DFT results

1. hexagonal Al4InGaN2 (space group P-6m2): DFT-r2SCAN density 4.939 g/cm³, mean distance to the nearest neighbour 2.238 Å, lattice constant a 2.936 Å, lattice constant c 14.43 Å, mean distance from the Al site to its 3 nearest neighbours 2.073 Å
2. Mg2Hg2ZnTe5 (space group I-4m2): DFT-PBEsol density 5.842 g/cm³, mean distance to the nearest neighbour 2.756 Å, lattice constant a 4.530 Å, mean distance from the Mg site to its 4 nearest neighbours 2.782 Å
3. trigonal TiSnNbS6 (space group P-31c): r2SCAN+rVV10 density 3.943 g/cm³, mean distance to the nearest neighbour 2.469 Å, lattice constant a 6.189 Å, lattice constant c 11.47 Å, mean distance from the Nb site to its 6 nearest neighbours 2.474 Å
4. tetragonal Zn2SSe (space group I4_1/amd): DFT-r2SCAN density 5.724 g/cm³, mean distance to the nearest neighbour 2.522 Å, lattice constant a 5.197 Å, lattice constant c 10.39 Å, mean distance from the Zn site to its 6 nearest neighbours 2.599 Å
5. orthorhombic CdHgSSe (space group P222_1): DFT-r2SCAN density 6.401 g/cm³, mean distance to the nearest neighbour 2.588 Å
6. tetragonal CaAgGa3 (space group I-4m2): DFT-r2SCAN density 5.971 g/cm³, mean distance to the nearest neighbour 2.679 Å, lattice constant a 4.257 Å, lattice constant c 10.96 Å, mean distance from the Ag site to its 4 nearest neighbours 2.609 Å
7. MgY2Se4 (space group Ama2): DFT-PBEsol density 3.859 g/cm³, mean distance to the nearest neighbour 2.635 Å, lattice constant a 8.468 Å, lattice constant c 12.71 Å
8. monoclinic HgBi2O4 (space group C2/m): DFT-HSE06 density 8.275 g/cm³, mean distance to the nearest neighbour 2.094 Å, lattice constant a 12.39 Å, lattice constant b 3.600 Å, lattice constant c 6.511 Å, β of the conventional cell 109.5 °